First-principles data

Q: What does r2SCAN+rVV10 give for TaRuS4 in Amm2?
A: The absorption of a small sphere in water (400 to 700 nm) is 8.1 μm²/μm³ and the absorption of a small sphere in water (700 to 1350 nm) is 2.0 μm²/μm³.

Task: estimate the r2SCAN meta-GGA result for Sc2Pd5Cu in Pbam.
Answer: absorption of a small sphere in water (400 to 700 nm) 8.5 μm²/μm³ and absorption of a small sphere in water (700 to 1350 nm) 2.1 μm²/μm³

Task: estimate the r2SCAN meta-GGA result for Sc4InN2S in P-6m2.
Answer: absorption of a small sphere in water (400 to 700 nm) 21 μm²/μm³ and absorption of a small sphere in water (700 to 1350 nm) 7.8 μm²/μm³

Task: estimate the r2SCAN meta-GGA result for Ti3Mo2Pt in Cmmm.
Answer: absorption of a small sphere in water (400 to 700 nm) 12 μm²/μm³ and absorption of a small sphere in water (700 to 1350 nm) 3.7 μm²/μm³

Q: What does r2SCAN meta-GGA give for Sr4Pd3Si in Pmm2?
A: The absorption of a small sphere in water (400 to 700 nm) is 25 μm²/μm³ and the absorption of a small sphere in water (700 to 1350 nm) is 7.7 μm²/μm³.

Task: estimate the r2SCAN meta-GGA result for Y2MgRh4Ge3 in P-4m2.
Answer: absorption of a small sphere in water (400 to 700 nm) 19 μm²/μm³ and absorption of a small sphere in water (700 to 1350 nm) 6.0 μm²/μm³

Task: estimate the r2SCAN meta-GGA result for Nb5Cr4Fe in P4/mmm.
Answer: absorption of a small sphere in water (400 to 700 nm) 8.4 μm²/μm³ and absorption of a small sphere in water (700 to 1350 nm) 4.4 μm²/μm³

Q: What does r2SCAN meta-GGA give for CaIrSn in P-62m?
A: The absorption of a small sphere in water (400 to 700 nm) is 19 μm²/μm³ and the absorption of a small sphere in water (700 to 1350 nm) is 4.5 μm²/μm³.

Task: estimate the r2SCAN meta-GGA result for Ca4ZnAl3 in Pmm2.
Answer: absorption of a small sphere in water (400 to 700 nm) 32 μm²/μm³ and absorption of a small sphere in water (700 to 1350 nm) 4.9 μm²/μm³

Task: estimate the r2SCAN meta-GGA result for PdCd in P4/mmm.
Answer: absorption of a small sphere in water (400 to 700 nm) 28 μm²/μm³ and absorption of a small sphere in water (700 to 1350 nm) 4.9 μm²/μm³

Q: What does r2SCAN meta-GGA give for Ta2MoIr in P4/mmm?
A: The absorption of a small sphere in water (400 to 700 nm) is 9.2 μm²/μm³ and the absorption of a small sphere in water (700 to 1350 nm) is 3.8 μm²/μm³.

Q: What does r2SCAN meta-GGA give for KCeCu2P2 in P-3m1?
A: The absorption of a small sphere in water (400 to 700 nm) is 11 μm²/μm³ and the absorption of a small sphere in water (700 to 1350 nm) is 1.8 μm²/μm³.

Q: What does r2SCAN meta-GGA give for Ni2Cu5Ga in Pbam?
A: The absorption of a small sphere in water (400 to 700 nm) is 20 μm²/μm³ and the absorption of a small sphere in water (700 to 1350 nm) is 3.7 μm²/μm³.

Q: What does r2SCAN meta-GGA give for Y4Rh9Ga5 in R-3m?
A: The absorption of a small sphere in water (400 to 700 nm) is 19 μm²/μm³ and the absorption of a small sphere in water (700 to 1350 nm) is 4.1 μm²/μm³.

Q: What does r2SCAN meta-GGA give for PtAu2Zn3 in C2/c?
A: The absorption of a small sphere in water (400 to 700 nm) is 20 μm²/μm³ and the absorption of a small sphere in water (700 to 1350 nm) is 4.9 μm²/μm³.

Q: What does r2SCAN meta-GGA give for LaY4Rh5 in P4/mmm?
A: The absorption of a small sphere in water (400 to 700 nm) is 21 μm²/μm³ and the absorption of a small sphere in water (700 to 1350 nm) is 6.2 μm²/μm³.